First-principles data

orthorhombic In5 P2 Sb3 (Imm2, orthorhombic) by PET-MAD-S 1.6 (machine-learned potential) → Debye temperature derived from elastic moduli 222.3 K